Computed values

Ta4Ni5Sn5 (I-4, No. 82)
functional: r²SCAN shifted to the HSE06 gap
long-wavelength refractive index: 4.75
high-frequency dielectric constant ε_∞: 22.5
RI at 589 nm: 4.96
long-wavelength birefringence: 0.008
birefringence (λ = 589 nm): 0.587
E_onset (direct absorption, α = 1/μm): 1.02 eV

Li2Mo4O13 (P-1, No. 2)
functional: r²SCAN shifted to the HSE06 gap
long-wavelength refractive index: 2.11
high-frequency dielectric constant ε_∞: 4.44
RI at 589 nm: 2.18
long-wavelength birefringence: 0.077
birefringence (λ = 589 nm): 0.082
V_d: 22

EuCrF6 (Fm-3m, No. 225)
functional: r²SCAN+U shifted to the HSE06 gap
long-wavelength refractive index: 1.51
high-frequency dielectric constant ε_∞: 2.29
RI at 589 nm: 1.59
V_d: 5.7
E_onset (direct absorption, α = 1/μm): 3.14 eV
computed blueshift of the absorption onset from the bandgap: 0.04 eV

CaBi2TiO6 (R3, No. 146)
functional: r²SCAN shifted to the HSE06 gap
long-wavelength refractive index: 2.32
high-frequency dielectric constant ε_∞: 5.40
RI at 589 nm: 2.43
long-wavelength birefringence: 0.106
birefringence (λ = 589 nm): 0.132
V_d: 18

Gd2Te4SO14 (P-1, No. 2)
functional: r²SCAN shifted to the HSE06 gap
long-wavelength refractive index: 1.97
high-frequency dielectric constant ε_∞: 3.88
RI at 589 nm: 2.01
long-wavelength birefringence: 0.104
birefringence (λ = 589 nm): 0.115
V_d: 31

CaSn(PO4)2 (C2/c, No. 15)
functional: r²SCAN shifted to the HSE06 gap
long-wavelength refractive index: 1.66
high-frequency dielectric constant ε_∞: 2.76
RI at 589 nm: 1.68
long-wavelength birefringence: 0.041
birefringence (λ = 589 nm): 0.043
V_d: 66

K3Zn2MnF9 (P4/mmm, No. 123)
functional: r²SCAN+U shifted to the HSE06 gap
long-wavelength refractive index: 1.48
high-frequency dielectric constant ε_∞: 2.20
RI at 589 nm: 1.49
long-wavelength birefringence: 0.001
birefringence (λ = 589 nm): 0.001
V_d: 79

RbLi3(NO3)4 (R32, No. 155)
functional: r²SCAN shifted to the HSE06 gap
long-wavelength refractive index: 1.62
high-frequency dielectric constant ε_∞: 2.63
RI at 589 nm: 1.64
long-wavelength birefringence: 0.280
birefringence (λ = 589 nm): 0.300
V_d: 39

CoIn2O4 (Fd-3m, No. 227)
functional: r²SCAN+U shifted to the HSE06 gap
long-wavelength refractive index: 1.98
high-frequency dielectric constant ε_∞: 3.90
RI at 589 nm: 2.03
E_onset (direct absorption, α = 1/μm): 3.26 eV
computed blueshift of the absorption onset from the bandgap: 0.83 eV
E_onset (direct absorption, α = 10/μm): 4.30 eV

Na3La2PuSe6 (C2/m, No. 12)
functional: r²SCAN+rVV10 shifted to the HSE06 gap
long-wavelength refractive index: 2.22
high-frequency dielectric constant ε_∞: 4.94
RI at 589 nm: 2.32
long-wavelength birefringence: 0.140
birefringence (λ = 589 nm): 0.171
E_onset (direct absorption, α = 1/μm): 2.96 eV

VHBrCl6 (P1, No. 1)
functional: r²SCAN+rVV10 shifted to the HSE06 gap
long-wavelength refractive index: 2.09
high-frequency dielectric constant ε_∞: 4.37
RI at 589 nm: 2.31
long-wavelength birefringence: 0.677
birefringence (λ = 589 nm): 0.955
E_onset (direct absorption, α = 1/μm): 2.41 eV

Ba3V2Se3S4 (P6_3, No. 173)
functional: r²SCAN+rVV10 shifted to the HSE06 gap
long-wavelength refractive index: 2.58
high-frequency dielectric constant ε_∞: 6.65
RI at 589 nm: 2.43
long-wavelength birefringence: 0.348
birefringence (λ = 589 nm): 1.508
E_onset (direct absorption, α = 1/μm): 1.75 eV

OsBrCl4 (P-1)
functional: r²SCAN+rVV10 shifted to the HSE06 gap
long-wavelength refractive index: 2.53
high-frequency dielectric constant ε_∞: 6.38
RI at 589 nm: 3.05
long-wavelength birefringence: 0.289
birefringence (λ = 589 nm): 0.761
E_onset (direct absorption, α = 1/μm): 1.74 eV

Ra2LaMoO6 (C2/m, No. 12)
functional: r²SCAN+U shifted to the HSE06 gap
long-wavelength refractive index: 2.20
high-frequency dielectric constant ε_∞: 4.84
RI at 589 nm: 2.28
long-wavelength birefringence: 0.044
birefringence (λ = 589 nm): 0.040
E_onset (direct absorption, α = 1/μm): 3.06 eV

NaAcTi2O6 (Imm2)
functional: r²SCAN shifted to the HSE06 gap
long-wavelength refractive index: 2.23
high-frequency dielectric constant ε_∞: 4.98
RI at 589 nm: 2.32
long-wavelength birefringence: 0.014
birefringence (λ = 589 nm): 0.019
V_d: 19

CeS3 (Cmcm, No. 63)
functional: r²SCAN+rVV10 shifted to the HSE06 gap
long-wavelength refractive index: 2.80
high-frequency dielectric constant ε_∞: 7.84
RI at 589 nm: 3.26
long-wavelength birefringence: 0.191
birefringence (λ = 589 nm): 1.074
E_onset (direct absorption, α = 1/μm): 1.58 eV